Calculated properties

r²SCAN+rVV10 gives single-layer NbOI2-type NbOFCl with F up and Cl down (lowest form kept from a search in a 1×1 cell, on the polar form's lattice, space group P2) (remark: not checked against measurements; only roughly relaxed, and may have returned to the polar or another known form) an energy relative to the polar phase of 1 meV per 8-atom cell, a size of the electrostatic potential jump across it of 0.98 V and a thickness measured from the bottom atomic plane to the top atomic plane of 3.51 Å.